First-principles data

vdW-DF-cx gives trigonal HfSTe (P3m1, #156) a formation energy of -1.21 eV per atom.